Simulation summary

Calculations on LaY3O [P4/mmm] with BEEF-vdW (remark: doubtful: the cell and its end members may not have kept one structure) yield an energy relative to the composition-weighted average of La4O and Y4O in their Pm-3m forms of -19.35 meV/atom.